DFT results

According to DFT-LDA, NbO (Pm-3m) (+2% biaxial strain parallel to (110)) has a DOS near EF (about ±0.2 eV) of 0.404 states/eV per atom, a strain energy of 14.58 meV per atom and an average in-plane stress (σxx + σyy)/2 (tensile > 0) of 9.751 GPa.

At the HSE06 hybrid DFT level, AlZnSc2 (P4/mmm) (+1% biaxial strain parallel to (110)) shows a calculated electronic band gap of 0.00 eV.

At the HISS+SOC level, Ba2CaZn (Cmm2) shows a calculated electronic band gap of 0.00 eV.

According to r2SCAN meta-GGA, cubic OsBaO3 (under an applied pressure of 8 GPa) (remark: without LO-TO splitting) has a highest-frequency Γ mode without LO–TO splitting of 619 1/cm.

At the DFT (PBEsol) level, Ti3Co2Cu (P4/mmm) (+3% biaxial strain in the (001) plane) (remark: without LO-TO splitting) shows a highest-frequency Γ mode without LO–TO splitting of 288 1/cm.

At the r2SCAN meta-GGA level, In3AlP4 (I-42m) (-2.4% biaxial strain in the (100) plane, other dimensions held) (remark: without LO-TO splitting) shows a highest-frequency Γ mode without LO–TO splitting of 446 1/cm.

According to BEEF-vdW, IrRuMoSi3 (Pmm2) has a DOS near EF (about ±0.4 eV) of 0.484 states/eV per atom.

According to Stillinger-Weber (force field), HgZn3Te4 (Amm2) has a cell volume per atom of 29.6 Å3/atom.